Simulation summary

Crystal; System; Functional; Remark; Log10 of the uptake rate on O-covered Ru over that on HfO2 (150 °C); Log10 of the uptake rate on O-covered Ru over that on HfO2 (250 °C); Log10 of the uptake rate on O-covered Ru over that on HfO2 (350 °C)
Ru(0001), with a quarter layer of O in hcp hollows (2×2) versus amorphous HfO2 with 6.7 OH per nm²; initial uptake of tetrakis(dimethylamido)hafnium with no inhibitor, precursor partial pressure 10 Pa; transition-state theory on r²SCAN+rVV10 (no better than guessing on published processes); "this method missed its lab check on sticking probabilities; first steps on ideal surfaces, not a film's selectivity; one patch of a glass that a learned potential made; this approach missed its lab check on selectivity; uptake on O-covered Ru may be too high"; 0.0; 0.0; 0.0